Simulation summary

| crystal | space group | theory | average volume per atom [Å³/atom] |
|---|---|---|---|
| infinite-layer CuCaO2 | - | r2SCAN | 12 |
| Pt2YGe2 | I4/mmm, tetragonal | r2SCAN | 18 |